Simulation summary

GaS, free-standing 2D crystal, two layers, turned 180°, S over a hollow by PBE+D3(BJ) => binding energy of the two layers 0.278 J/m²
layered hexagonal ScN by PBEsol => electron effective mass 0.33 electron masses
AlGaAg₂Se₄ [I-4] by HSE06@PBE => theoretical band gap 1.72 eV
ZnMgSe₂ [Pmc2₁], 3 + 3 superlattice by PBE0 => theoretical band gap 3.71 eV
HfGeSi₄C₆ [P3m1], 1 + 1 superlattice by SCAN => electron effective mass 0.83 electron masses
rock-salt AlAs [Fm-3m] by SCAN => density of states within about 0.4 eV of the Fermi level 0.355 states/eV per atom
Pt₂Co₄IrPd [P2/m], 1 + 1 superlattice by PBE => density of states within about 0.4 eV of the Fermi level 1.126 states/eV per atom, spin polarisation near the Fermi level -53.77 %, largest spin moment on one atom 1.976 μB
PdPtSiGe [Pmc2₁], 1 + 1 superlattice by PBE => mean distance from Ge to its 8 nearest neighbours 2.673 Å
SnSb₂Se₂Te₂, free-standing 2D crystal by LDA (remark: doubtful: it includes the strain energy of another functional's geometry) => formation energy -0.18 eV per atom
rock-salt AgCl [Fm-3m] by r2SCAN => mean electronic relative permittivity 4.690, long-wavelength refractive index (mean over directions) 2.166, birefringence (extraordinary less ordinary index) 0.000; vs measured: electronic permittivity 3.97, refractive index 2 (infrared)
Ba₂TeSe [P4/mmm], 1 + 1 superlattice by PBEsol => density 5.124 g/cm³, mean distance to the nearest neighbour 3.390 Å, lattice constant a 4.794 Å, lattice constant c 6.785 Å, mean distance from Te to its 6 nearest neighbours 3.391 Å, mean distance from Se to its 6 nearest neighbours 3.391 Å
c-HfO₂ by PBEsol (remark: doubtful) => formation energy -3.51 eV per atom; vs measured: HfO2 (hafnia): formation enthalpy -1113 kJ/mol (298.15 K)
Sb₂Se₂Te, free-standing 2D crystal, two layers, parallel, Se over Te by PBE+D3(BJ) => theoretical band gap 0.30 eV
MoHfCN [P-3m1], 2 + 2 superlattice by PBE => bulk modulus 265 GPa
BaSrTi2O6 [Pmma], 2 + 2 superlattice by PBEsol => volume 12.2 Å³ per atom
SrSe₂ [I4/mmm] by r2SCAN => formation energy -1.46 eV per atom